Task: estimate the LAK result for Si<sub>5</sub>GeSn<sub>4</sub> in R3m (remark: doubtful: it includes the strain energy of another functional's geometry).
Answer: ΔH<sub>f</sub> 0.16 eV per atom

Q: What does r²SCAN+rVV10 give for CaIrNi in Imma?
A: The ΔH<sub>f</sub> is -0.37 eV per atom.

Task: estimate the AM05 result for Hg3Zn2Te5 in Cm.
Answer: ΔH<sub>f</sub> -0.23 eV per atom

Q: What does LDA give for Hg<sub>3</sub>BeTe<sub>4</sub> in R3m (remark: doubtful: it includes the strain energy of another functional's geometry)?
A: The ΔH<sub>f</sub> is -0.09 eV per atom.

Task: estimate the mBEEF result for Nb<sub>4</sub>CoNi<sub>3</sub>Si<sub>4</sub> in Pm (remark: doubtful: it includes the strain energy of another functional's geometry).
Answer: ΔH<sub>f</sub> -0.70 eV per atom

Q: What does MACE-MPA-0 (machine-learned potential) give for Y<sub>2</sub>CoIr<sub>2</sub>Au in C2/m?
A: The ΔH<sub>f</sub> is -0.59 eV per atom.

Q: What does PET-OMat-S (machine-learned potential) give for Pb<sub>3</sub>S<sub>2</sub>Te in C2/c?
A: The ΔH<sub>f</sub> is -0.47 eV per atom.

Task: estimate the MACE-MPA-0 (machine-learned potential) result for Rh<sub>3</sub>VAs<sub>4</sub> in Pm.
Answer: ΔH<sub>f</sub> -0.49 eV per atom